Crystal & Symmetry & Theory & Mean Al–neighbor distance (3 nearest neighbors) [Å] \\
\hline
AlIn5Ga2N6As2 & Imm2 & PBEsol & 2.031 \\